At the HSE06 level, Ta2Pb in I4/mmm, no. 139 (-2.4% biaxial strain in the (110) plane) shows a theoretical band gap of 0.00 eV. According to DD-r2SCANH, MgZn2S2Te in Imm2, no. 44 (-2.4% uniaxial strain along [100], other dimensions held) has a theoretical band gap of 2.43 eV. According to RS-DDH, NaLiSrSe2 in P3m1, no. 156 has a theoretical band gap of 4.24 eV. According to HSE06, Cs2RbAsF6 in Fm-3m, no. 225 has a theoretical band gap of 5.77 eV. According to HISS, Mg2Y6Ga3Si in I4mm (-0.8% biaxial strain in the (001) plane) has a theoretical band gap of 0.00 eV. Experiment gives CuAlGaO4 (phase not stated) a band gap of 1.87 eV. According to PBEsol, CuAlGaO4 in Imma has a theoretical band gap of 0.00 eV. At the LDA level, In6AsPS4 in C2/m, no. 12 shows a theoretical band gap of 0.00 eV. At the HSE06 level, FrCs4HBr4 in I4/m, no. 87 (+3% uniaxial strain along [100]) shows a theoretical band gap of 3.73 eV.